vdW-DF-C09 run on Mg4Te3Se (space group Cm) (remark: doubtful: it includes the strain energy of another functional's geometry) finished: energy of mixing from MgTe and MgSe in the P63mc structure = 14.25 meV/atom